ordered Sn0.2Si0.3Ge0.5 (I-4m2) was studied in GFN1-xTB (tight binding), where its volume equals 25.0 Å³ per atom.

β-NaFeO2-type MgSiN2 was studied in GGA-PBEsol, where its hole mass (harmonic mean over directions) equals 1.408 m_e.

wurtzite CdS was studied in MACE-MPA-0+D3(BJ) (machine-learned potential), where its lowest optical phonon at the zone centre (negative if imaginary) equals 32.58 cm⁻¹.

Within MACE-MPA-0 (machine-learned potential), 3C-SiC (uniaxially strained by +2.4% along [001], zero transverse strain) is found to have a lowest optical phonon at the zone centre (negative if imaginary) of 724.1 cm⁻¹.